Pb₅C₂Ge₃ (R3m, No. 160), P = 4 GPa by optB86b-vdW → density of electronic states g(E) within roughly 0.2 eV on either side of the Fermi level 0.245 states/eV per atom
Sn₃Ge₂Si₃ (P3m1, No. 156), P = 0.5 GPa by DFT-LDA → density of electronic states g(E) within roughly 0.2 eV on either side of the Fermi level 0.183 states/eV per atom
HfZr₂Cu (P4/mmm, No. 123), +0.8% (001) biaxial strain by r2SCAN meta-GGA → density of electronic states g(E) within roughly 0.2 eV on either side of the Fermi level 0.814 states/eV per atom, average electron speed at the Fermi level 2.866 10⁵ m/s, strain energy 1.220 meV/atom, average of the two in-plane principal stresses (tension taken as positive) 1.109 GPa
LiLaScCd (F-43m, No. 216) by rSCAN → density of electronic states g(E) within roughly 0.2 eV on either side of the Fermi level 1.283 states/eV per atom, average electron speed at the Fermi level 2.357 10⁵ m/s
SrMgZn₂ (R3m, No. 160) by optB86b-vdW → density of electronic states g(E) within roughly 0.2 eV on either side of the Fermi level 0.561 states/eV per atom, average electron speed at the Fermi level 5.897 10⁵ m/s
Ti₂C (dititanium carbide) (P-3m1, No. 164) by DFT (PBEsol) → density of electronic states g(E) within roughly 0.2 eV on either side of the Fermi level 0.753 states/eV per atom, direction-averaged ωp 3.367 eV, ωp (basal plane) 3.729 eV, Drude plasma energy ħω_p along the c axis 2.492 eV, direction-averaged ρλ 14.32 10⁻¹⁶ Ω m², basal-plane resistivity scaling figure of merit (ρ0λ) 11.67 10⁻¹⁶ Ω m²
HfCo₂Ga (Fm-3m, No. 225) by r²SCAN+SOC → density of electronic states g(E) within roughly 0.2 eV on either side of the Fermi level 0.330 states/eV per atom, largest on-site spin moment 0.755 μ_B, largest single-atom μ_orb (magnitude) 0.020 μ_B
NbNi₂Al (P4/mmm, No. 123), fixed NbPd₂Al cell by WC → density of electronic states g(E) within roughly 0.2 eV on either side of the Fermi level 0.870 states/eV per atom, average electron speed at the Fermi level 3.527 10⁵ m/s